Computed values

1. bare Ru(0001), Mo atom (in Cl3MoO; bonded to O and 3 Cl, and to 2 Ru of the surface) of the adsorbed product of the step MoOCl4 → MoOCl3* + Cl*, coverage 0.99 per nm²: RPBE ΔSCF on r2SCAN+rVV10 geometries (remark: not checked against measurements; the product may have lower forms; less sure for a transition metal in a compound) core-level Mo 3d5/2 binding-energy shift (relative to Mo bonded to O and 4 Cl in gaseous MoOCl4, after adding the adsorbate-free surface's work function) -6.02 eV
2. Co(0001) (clean surface), Mo atom (in MoO2; bonded to 2 O, and to 3 Co of the surface) of the adsorbed product of the step MoO2Cl* → MoO2* + Cl* (earlier: MoO2Cl2 dissociates at its bond to Cl), adsorption density 1.19 nm⁻²: r2SCAN ΔSCF on r2SCAN+rVV10 geometries (remark: not checked against measurements; the product may have lower forms; less sure for a transition metal in a compound) core-level Mo 3d5/2 binding-energy shift (relative to Mo bonded to 2 O and 2 Cl in gaseous MoO2Cl2, after adding the adsorbate-free surface's work function) -6.14 eV, initial-state part of the Mo 3d5/2 shift (relative to Mo bonded to 2 O and 2 Cl in gaseous MoO2Cl2, after adding the adsorbate-free surface's work function) -2.16 eV, final-state (screening) part of the Mo 3d5/2 shift (relative to Mo bonded to 2 O and 2 Cl in gaseous MoO2Cl2, after adding the adsorbate-free surface's work function) -3.98 eV